Simulation summary

- tetragonal W3Mo5 in P4mm, tetragonal, Mo-site Pb (site 2 of 4), 1-in-20 replacement: SevenNet-0 (machine-learned potential) substitutional energy 2.67 eV
- tetragonal TaMnRh6 in P4/mmm, tetragonal: r2SCAN+rVV10 net magnetic moment μ 0.46 μB per atom